Within r²SCAN, Br2GeI2Rb2 [I4/mmm, No. 139] is found to have a hole mass (harmonic mean over directions) of 0.177 m_e, a shear modulus (Hill average) of 7.58 GPa, a Young's modulus (Hill average) of 19.69 GPa, an elastic constant C11 of 39.30 GPa and an elastic constant C12 of 8.28 GPa. Li4O5W [I4, No. 79] was studied in SevenNet-l3i5 (machine-learned potential), where its volume equals 9.3 Å³/atom. Within r²SCAN+D3(BJ), Hf4SnS9Se [P3m1] is found to have a calculated band gap of 0.82 eV. VNi5 [F-43m] was studied in SevenNet-l3i5 (machine-learned potential), where its energy of formation equals -0.04 eV/atom. MnO6ReSr2 [Fm-3m, No. 225] (at p = 16 GPa) was studied in LAK, where its net moment equals 0.25 μB/atom. In experiments on MnO6ReSr2 (double perovskite, P21/c) at ambient pressure, the saturation moment per atom is 0.28 μB (4.2 K, at 5 T). Within r²SCAN, Ga5IrTi [P4/mmm, No. 123] is found to have a volume of 16.2 Å³/atom. Within PBEsol, beta-molybdenum digermanide [I4/mmm, No. 139] is found to have a density of states within about 0.2 eV of the Fermi level of 0.234 states/eV per atom, a mean Fermi velocity of 4.013 10⁵ m/s, a shear modulus (Hill average) of 142.3 GPa, a Young's modulus (Hill average) of 337.8 GPa, an elastic constant C11 of 327.4 GPa and an elastic constant C12 of 120.1 GPa. LiAg2F4 [Fd-3m] was studied in r²SCAN, where its energy of formation equals -1.71 eV/atom. Hf2O8Pb2Zr [C2/m, No. 12] (at p = 10 GPa) was studied in HSE06, where its calculated band gap equals 4.39 eV. stannite copper cobalt tin selenide was studied in PBEsol, where its net moment equals 0.31 μB/atom. Ag2CdSiTe4 [I-4, No. 82] was studied in HSE06, where its density equals 5.668 g/cm³, its mean distance to the nearest neighbour equals 2.639 Å, its lattice constant a equals 6.411 Å, its lattice constant c equals 12.36 Å and its mean distance from the Cd site to its 4 nearest neighbours equals 2.834 Å. Within PBEsol, Ir7Pt [Fmm2, No. 42] is found to have a volume of 14.3 Å³/atom. C3H7SbO2 [P-1] was studied in LDA (remark: doubtful: it includes the strain energy of another functional's geometry), where its energy of formation equals -0.34 eV/atom. Within r²SCAN, CoMn2NbO6 [P1, No. 1] is found to have a volume of 10.9 Å³/atom. Within PBEsol, Pb3Sc2O6 [I4/mmm] is found to have a volume of 15.2 Å³/atom. Within r²SCAN+SOC, Pd3S8Ta2 [P-3m1, No. 164] is found to have a calculated band gap of 1.13 eV. BrH2I3Y2 [P-6m2, No. 187] (P3m1 ordered phase, 15% dissimilar pairs) was studied in rev-vdW-DF2, where its calculated band gap equals 2.68 eV. lead hexafluorozirconate (PbZrF6) [Cmme, No. 67] was studied in mBJ (remark: doubtful), where its hole mass (harmonic mean over directions) equals 1.054 m_e. C8H4N2S2 [P21/c] (at 6 GPa) was studied in r²SCAN+D3(BJ), where its lowest optical phonon at the zone centre (negative if imaginary) equals 54.05 cm⁻¹. Within SevenNet-l3i5 (machine-learned potential), Co3Ti2Zn [R-3m, No. 166] is found to have a bulk modulus of 191 GPa. Be5STe4 [Imm2] was studied in r²SCAN, where its energy of formation equals -0.57 eV/atom. Ba2O6SnTa [P4/mmm, No. 123] was studied in r²SCAN, where its volume equals 14.5 Å³/atom. Se8Sn3V [P-3m1, No. 164] (-2.25% (0001) biaxial strain) was studied in r²SCAN+SOC, where its density of states within about 0.4 eV of the Fermi level equals 0.267 states/eV per atom, its largest spin moment on one atom equals 1.599 μB and its largest orbital moment on one atom, in size equals 0.044 μB. Within WC, BaNa6Sb [R-3m, No. 166] is found to have an energy of formation of -0.12 eV/atom. Within r²SCAN, PdGe2 [Cmce] (+4.5% uniaxial strain along [001]) is found to have a volume of 17.6 Å³/atom. Within HSE06, CrCdO6I [P-31c] is found to have a net moment of 0.33 μB/atom. HfMo4N2Si [P-6m2, No. 187] was studied in HSE12s, where its density of states within about 0.2 eV of the Fermi level equals 0.603 states/eV per atom. orthorhombic tridymite (SiO2) [C2221] (+3.6% shear strain between [001] and [100]) was studied in GLLB-SC (remark: doubtful), where its hole mass (harmonic mean over directions) equals 2.788 m_e. Ir2SnU2 [P4/mbm, No. 127] was studied in PBEsol+SOC (remark: doubtful), where its density of states within about 0.2 eV of the Fermi level equals 1.925 states/eV per atom, its largest spin moment on one atom equals 0.641 μB and its largest orbital moment on one atom, in size equals 1.069 μB. Ta2W5 [R-3m, No. 166] was studied in PBEsol, where its density of states within about 0.2 eV of the Fermi level equals 0.372 states/eV per atom, its shear modulus (Hill average) equals 128.7 GPa, its Young's modulus (Hill average) equals 336.2 GPa, its elastic constant C11 equals 459.2 GPa, its elastic constant C12 equals 201.8 GPa and its elastic constant C13 equals 210.7 GPa. Within r²SCAN, Nb3Ta5 [P4/mmm, No. 123] (+1.5% (001) biaxial strain) is found to have a lattice constant a of 3.355 Å, a lattice constant c of 13.02 Å, a density of 13.41 g/cm³, a mean distance to the nearest neighbour of 2.871 Å, a shortest distance from Nb to its first shell of neighbours of 2.868 Å and a longest distance from Nb to its first shell of neighbours of 2.878 Å. Within r²SCAN, HfZr7 [Immm, No. 71] (+1.2% (100) biaxial strain) is found to have a density of states within about 0.2 eV of the Fermi level of 0.978 states/eV per atom, an energy relative to the unstrained cell of 4.302 meV/atom and a mean in-plane stress, positive in tension of 2.526 GPa.